DFT results

compound, symmetry, theory, remark, top zone-centre optical mode [cm-1]
AsPTe3, Cm, PET-OMat-S+D3(BJ) (machine-learned potential), without LO-TO splitting, 268